With r²SCAN+D4, we obtain for bismuthinite (bismuth(III) sulfide) a calculated density of 6.75 g/cc and an energy relative to competing phases of -83 meV/atom. As measured, it has a density of 6.8 g/cm³ (bismuthinite).
Calculations on Co4Ga3Ge (R3) with r2SCAN meta-GGA yield a calculated density of 8.82 g/cc, an energy relative to competing phases of 50 meV/atom, an E_coh per atom of 4.03 eV atom⁻¹ and a density of states at the Fermi level of 0.77 per eV per atom.
Calculations on monoclinic rubidium platinum selenide Rb2Pt3Se4 (C2/m, monoclinic) with HSEsol yield a calculated energy band gap of 0.57 eV.
With HSE06 hybrid DFT, we obtain for SnP4F2 (Pm) a calculated energy band gap of 1.20 eV.
With r2SCAN meta-GGA, we obtain for orthorhombic lutetium cobalt hydride LuCoH4 (Cmcm, orthorhombic) a calculated density of 8.09 g/cc, an energy relative to competing phases of 47 meV/atom and an E_coh per atom of 3.48 eV atom⁻¹.
Calculations on orthorhombic manganese iron germanide MnFe3Ge2 (Amm2, orthorhombic) with r2SCAN meta-GGA yield a net spin moment of 1.61 μ_B/atom.
With r2SCAN meta-GGA, we obtain for cubic strontium manganese hydride SrMn2H6 (Fd-3m, cubic) a heat of formation of -0.24 eV atom⁻¹.
Calculations on orthorhombic SiHCl3 (Pnma, orthorhombic) with r²SCAN+rVV10 yield a cell volume per atom of 23.8 Å^3/atom.
Calculations on monoclinic intermetallic CoNi5Cu (Cm, monoclinic) (double counting: fixed, kelvin: 600) with PBEsol+DMFT at 600 K with a fixed double counting, paramagnetic yield a DMFT bandgap E_g in the PM phase of 0.0 eV, a m*/m_band (DMFT) of 2.3, a DMFT electronic specific heat coefficient per formula unit of 123.5 mJ/(mol K²), a DMFT long-time local moment along one axis in the paramagnetic state, maximum over sites of 1.2 Bohr magnetons and a maximum instantaneous local moment along a single axis (DMFT) of 1.72 Bohr magnetons.
With r²SCAN+rVV10, we obtain for LiTaOF4 (P4/n) a cell volume per atom of 12.6 Å^3/atom.
With r²SCAN+U+V (U and V by linear response), we obtain for monoclinic rubidium copper fluoride RbCu2F5 (C2/c, monoclinic) (element: Cu) a largest atomic magnetic moment from r²SCAN+U+V of 0.83 Bohr magnetons.
Calculations on tetragonal intermetallic FeNiBe4 (P4/mmm, tetragonal) with r2SCAN meta-GGA yield a cell volume per atom of 8.7 Å^3/atom.
Calculations on orthorhombic yttrium nickel manganese oxide YNiMn2O6 (Immm, orthorhombic) with r²SCAN+U yield a calculated density of 5.75 g/cc and a density of states at the Fermi level of 0.13 per eV per atom.
Calculations on KNa2CoO4 (I-42m) with r2SCAN meta-GGA yield a net spin moment of 0.00 μ_B/atom.
With r²SCAN+U, we obtain for orthorhombic manganese uranate (Cmmm, orthorhombic) a heat of formation of -2.99 eV atom⁻¹.
Calculations on monoclinic sodium iron oxide Na10Fe2O7 (Cm, monoclinic) with r2SCAN meta-GGA yield a maximum on-site magnetic moment of 3.13 Bohr magnetons, a magnetisation μ_0M of 0.00 T and an energetic preference for ferromagnetism over the lowest-lying alternative ordering of -28 meV per magnetic atom.
Calculations on cubic sodium palladium telluride Na2PdTe (Fm-3m, cubic) (no spin) with r²SCAN+rVV10 yield a calculated density of 5.35 g/cc, an E_coh per atom of 2.71 eV atom⁻¹ and a density of states at the Fermi level of 0.28 per eV per atom.
With r2SCAN meta-GGA, we obtain for hexagonal intermetallic Li2Sn (P6/mmm, hexagonal) a cell volume per atom of 18.7 Å^3/atom.
Calculations on monoclinic cesium cobalt oxide Cs3Co2O5 (C2/m, monoclinic) with r2SCAN meta-GGA yield a heat of formation of -1.44 eV atom⁻¹.
With r2SCAN meta-GGA, we obtain for cubic manganese iron nitride MnFe3N4 (P-43m, cubic) a maximum on-site magnetic moment of 3.14 Bohr magnetons, a magnetisation μ_0M of 0.10 T, a magnitude of the spin polarization at the Fermi level of 62 % and an energetic preference for ferromagnetism over the lowest-lying alternative ordering of -241 meV per magnetic atom.
Calculations on monoclinic magnesium zinc selenide Mg3ZnSe4 (Pm, monoclinic) with HSEsol yield a net spin moment of 0.00 μ_B/atom.
Calculations on Cr5B3 (I4/mcm) with r2SCAN meta-GGA yield a calculated density of 6.73 g/cc, an energy relative to competing phases of 38 meV/atom, an E_coh per atom of 4.78 eV atom⁻¹ and a density of states at the Fermi level of 0.70 per eV per atom.
Calculations on monoclinic Rb3ZnP2H (Cm, monoclinic) with DD-r²SCANH with spin-orbit coupling yield an excess of the smallest direct bandgap over the fundamental bandgap at the DD-r2SCANH level of 0.17 eV.
Calculations on Na2BaSi2N4 (C2) with HSE06 hybrid DFT yield a cell volume per atom of 15.4 Å^3/atom.
Calculations on hexagonal intermetallic LiCaIr (P63/mmc, hexagonal) with r2SCAN meta-GGA yield a heat of formation of -0.02 eV atom⁻¹.
With r2SCAN meta-GGA, we obtain for Fe3V3O8 (R-3m) a calculated density of 5.06 g/cc, an energy relative to competing phases of -2 meV/atom, an E_coh per atom of 5.77 eV atom⁻¹ and a density of states at the Fermi level of 0.56 per eV per atom.
Calculations on tetragonal lead thorium telluride Pb2ThTe4 (I-42d, tetragonal) (no spin) with r²SCAN+rVV10 yield a cell volume per atom of 32.4 Å^3/atom.
With r²SCAN+rVV10, we obtain for monoclinic copper sulfide Cu2S5 (P21, monoclinic) a calculated density of 3.37 g/cc and an E_coh per atom of 3.46 eV atom⁻¹.
Calculations on hexagonal Nb3Ni3Si2B (P-62m, hexagonal) with r2SCAN meta-GGA yield a cell volume per atom of 12.7 Å^3/atom.
Calculations on cubic actinium rhodium telluride AcRhTe (P213, cubic) with r²SCAN+rVV10 yield a heat of formation of -1.15 eV atom⁻¹.
With HSE06 hybrid DFT, we obtain for rhombohedral Na2GeTeO6 (R3, rhombohedral) a calculated direct band gap of 5.15 eV.
With AFQMC on cohesion (against r²SCAN), we obtain for cubic dimagnesium carbide (Fm-3m, cubic) an auxiliary-field quantum Monte Carlo correction to the cohesive energy of -0.11 eV atom⁻¹.